DFT results

Compound	Space group	Case	Theory	Remark	Result
cubic Y2O3	-	Ge_Y–Ge_Y pair, charge +1, spin 1/2, on the Y site with 6 O at a mean 2.28 Å and the Y site with 6 O at a mean 2.28 Å, about C1 symmetry, nucleus: Ge with 4 O at 1.77 to 1.81 Å, part of the defect, 3.89 Å from the atom with the most spin	PBEsol on HSE06 geometries	this charge is never the stable one; the isotropic part lacks core polarization	isotropic component of the germanium-73 hyperfine tensor -1.79 MHz; ⁷³Ge anisotropic hf coupling A_aniso (A∥ = A_iso + 2A_aniso) -0.08 MHz
monoclinic ZrO2	#14	Ge_Zr–Y_Zr pair, spin-1/2 center with charge 0 and roughly C1 symmetry	HSE06	a lower, rearranged state exists	total spin population on the Ge atoms -0.01 electrons; total spin population on the O atoms 1.03 electrons; total spin population on the Y atoms 0.01 electrons; total spin population on the Zr atoms -0.03 electrons
amorphous In-Zn-O with In:Zn = 1:2	-	O atom (bonded to 1 In and 3 Zn; 3.37 Å from the defect) at an O vacancy holding two H (charge 0; as two H on metals; the missing O was bonded to 2 In and 2 Zn; nearest metals In at 2.1 Å, Zn at 2.2 Å, Zn at 2.4 Å, In at 2.8 Å and Zn at 3.0 Å)	r2SCAN	such values missed their lab check; a learned potential made the glass; includes a lasting rearrangement of the glass	¹⁷O quadrupole coupling constant (C_Q) 3.39 MHz; EFG asymmetry parameter η 0.27
amorphous In-Ga oxide (In:Ga = 2:1)	-	In atom (bonded to 6 O; to 5 O without the defect; 2.80 Å from the defect) at interstitial H (charge -1; as a hydroxyl; nearest metals Ga at 2.5 Å, In at 2.7 Å, In at 2.8 Å, In at 3.0 Å and In at 3.1 Å)	LAK on r2SCAN geometries	such values missed their lab check, which had only other elements; a learned potential made the glass; it may ionize in a larger cell; metals trap two of the electrons, and in HSE06 such forms are almost never as stable as charge +1; includes a lasting rearrangement of the glass	quadrupole coupling constant C_Q of ¹¹⁵In -197 MHz
OH-terminated α-cristobalite SiO2(101) with 4.9 single Si-OH groups per nm²	-	band of the C-C stretch of CH bonded to two C (mixed with the bend of CH bonded to two C; the highest in wavenumber of 4 such; 2 modes per cell) at the reacting site after the step O-H* + SiPh(OMe)3 → O-SiPh(OMe)2* + MeOH, cell area 1.6 nm²	r2SCAN+rVV10	the product may have lower forms	weight of the assigned motion in the band 72 %
alpha-GaN	-	Cd_Ga–Li_i pair, charge +1, spin 1/2, about Cs symmetry, nucleus: Ga with 4 N at 1.94 to 1.95 Å, 3.49 Å from the atom with the most spin	DD-PBE0 on HSE06 geometries	the isotropic part lacks core polarization	⁶⁹Ga isotropic hyperfine coupling -21.5 MHz; anisotropic part (A∥ − a_iso)/2 of the ⁶⁹Ga hyperfine interaction 0.50 MHz
non-crystalline La2Si2O7	-	reaction La-O + HBr → La-Br + H-O of one molecule with one La-O bond, reaction product at a typical 2.46 Å bond, attacked La 6-fold coordinated by O, leaving O bound to 1 Si and 2 La at 120° and 132° to the bond	r2SCAN+rVV10	a learned potential made the glass; other bonds change too; the molecule falls apart with no barrier	separation between the La under attack and the departing O 4.60 Å; d(La–Br) between the attacked atom and the Br from the molecule 2.99 Å; distance of the transferred hydrogen atom from the molecule's bromine atom 3.30 Å; distance d(O–H) between the leaving and transferred atoms 0.99 Å
one O2 molecule on unsupported graphene with a divacancy whose 4 dangling-bond sites are occupied by O in place of C	-	-	HSE06-D3(BJ) on r2SCAN+rVV10 geometries	r2SCAN+rVV10 missed its lab check on the few such cases measured; partly strain, at r2SCAN+rVV10's lattice constant	permeation TS energy (gas-phase reference) 4.05 eV; E_a for membrane permeation (from the physisorbed state) 4.12 eV
GaN with SiO2 films on its polar faces	-	O atom (bonded to 2 Si at 1.56 to 1.71 Å with an angle of 144°; 2.3 Å from the defect's centre; 4.7 Å into the amorphous SiO2 from the interface at the N face (000-1) of GaN) at an O vacancy (charge +2; 4.1 Å into the amorphous SiO2 from the interface at the N face (000-1) of GaN) in a stack	HSE06	one small model of the interface	IAO atomic charge of oxygen in the electronic ground state -0.86 e
reaction Cu(hfac)(vtms)(g) + Al(CH3)3(g) → Cu(s) + Al(hfac)(CH3)2(g) + vtms(g) + CH3(g)	-	hfac: hexafluoroacetylacetonate, vtms: vinyltrimethylsilane, SiC5H12	optB88-vdW//rev-vdW-DF2	this method missed its lab check, putting depositions too far uphill	ΔE_el for the reaction -0.21 eV; ΔG at 200 °C with each gas at 1 bar -1.00 eV; ΔG at 300 °C with each gas at 1 bar -1.15 eV; ΔG at 400 °C with each gas at 1 bar -1.29 eV
hydroxylated m-HfO2(-111) surface with terminal OH, bridging OH and H2O coverages of 2.3, 2.3 and 2.3 nm⁻²	-	C atom (bonded to 3 F and C; one of 2 alike) of intact adsorbed hexafluoroacetylacetone (enol), areal coverage of 0.76 per square nanometer	r2SCAN+rVV10	at best metastable, as a reacted form is lower; a bond of the surface opens	smallest bond length d(C–F) 1.33 Å; max. C-F bond distance 1.36 Å; internuclear distance of the carbon-carbon bond 1.55 Å; height along the surface normal, measured from the adsorbate-free slab's topmost heavy atom 1.0 Å
MoS2	-	recoiling Mo atom, 2H, struck atom bonded to 6 S, 150-atom supercell, T = 0 K, r2SCAN+rVV10 lattice, kick direction near 3° off [10-10], 65° from pointing at a bonded neighbour, straight-line path 1.4 Å from the Mo atom 2.8 Å in front	r2SCAN molecular dynamics	not checked against measurements; from the kinematics of one head-on collision with a free atom	minimum xenon ion kinetic energy to reach the recoil threshold for any stable defect 50.3 eV; knock-on threshold E_th (incident electron energy, any stable defect) 1060 keV